Formula; Symmetry; Functional; Remark; Result
La5ScO9; P3m1; DFT (PBEsol); doubtful; directionally averaged hole effective mass (harmonic mean) 6.748 m_e
VMoB₄; Pmmm; MACE-MPA-0 (machine-learned potential); -; "polycrystalline shear modulus in the Voigt-Reuss-Hill approximation 228.4 GPa; modulus of elasticity (Hill average) 556.6 GPa"